Q: What does r2SCAN meta-GGA give for Ru at the coincidence interface of Mo(110) with N-terminated TiN(111) (one solute atom per 0.98 nm², matched at 14:13 surface cells, rotated by 0.8°, TiN strained by 0.2% and -2.7%) (remark: not checked against measurements; an idealized interface, with no sites tried inside the TiN; the fracture surfaces are metastable)?
A: The ΔE_seg^s, bulk Mo substitutional site → TiN fracture surface (negative if segregation is favored) is -0.05 eV.

Task: estimate the r2SCAN meta-GGA result for Zn at the coincidence interface of Mo(110) with β-Si3N4(0001) (one solute atom per 1.05 nm², matched at 15:2 surface cells, rotated by 19.5°, Si3N4 strained by 3.6% and 1.5%) (remark: not checked against measurements; an idealized interface, with no sites tried inside the Si3N4; the fracture surfaces are metastable; the parted face has a broken bond, near which the guest sits; includes a transfer of charge that parted faces wouldn't have).
Answer: ΔE_seg^s, bulk Mo substitutional site → Si3N4 fracture surface (negative if segregation is favored) -2.36 eV

Task: estimate the r2SCAN meta-GGA result for Bi impurity at the Σ9 (114)[1-10] symmetric tilt grain boundary in body-centered cubic Mo (1 solute atom per 0.84 nm²) (remark: not checked against measurements).
Answer: surface segregation energy from a substitutional site in bulk Mo, solute at its most stable site on either fracture surface (negative if bound) -4.92 eV